{"formula": "NbMo2ReS8", "sg": "Pmm2, orthorhombic", "case": "I on the S site (I_S) (next to 1 Mo and 2 Nb), 1 out of 16", "xc": "optB88-vdW", "remark": "doubtful: it includes the strain energy of another functional's geometry", "substitution energy E_sub [eV]": 0.98}
{"formula": "Ca2Pd6Sb", "sg": "C2/m, monoclinic", "case": "Co on the Pd site (Co_Pd) (10-fold site), 1 out of 24", "xc": "HSE06", "remark": "doubtful: it includes the strain energy of another functional's geometry", "substitution energy E_sub [eV]": 0.68}
{"formula": "brownmillerite-type dicalcium aluminate", "case": "Ga on the Al site (Ga_Al) (6-fold site), 1 out of 8", "xc": "LDA", "remark": "doubtful: it includes the strain energy of another functional's geometry", "substitution energy E_sub [eV]": 3.26}
{"formula": "Zr3TiN4", "sg": "P-1", "case": "O substituting for N (next to 1 Ti and 5 Zr), 1 in 16", "xc": "SevenNet-l3i5 (machine-learned potential)", "substitution energy E_sub [eV]": -1.48}
{"formula": "CoAl2", "sg": "P4/mmm, tetragonal", "case": "Cd on the Al site (Cd_Al), 1 out of 16", "xc": "rev-vdW-DF2", "remark": "doubtful: it includes the strain energy of another functional's geometry", "substitution energy E_sub [eV]": 1.09}
{"formula": "HfW2O8", "sg": "P-3m1", "case": "Mo substituting for W, 1 in 6", "xc": "PBEsol", "substitution energy E_sub [eV]": 0.59}
{"formula": "Pb4Sn2S3Te3", "sg": "P3m1, trigonal", "case": "Al on the Sn site (Al_Sn) (next to 3 S and 3 Te), 1 out of 6", "xc": "AM05", "remark": "doubtful: it includes the strain energy of another functional's geometry", "substitution energy E_sub [eV]": 0.10}
{"formula": "TiWCr2N2", "sg": "P4mm, tetragonal", "case": "C on the N site (C_N) (next to 1 Cr, 1 Ti and 4 W), 1 out of 8", "xc": "HSE06", "substitution energy E_sub [eV]": 0.65}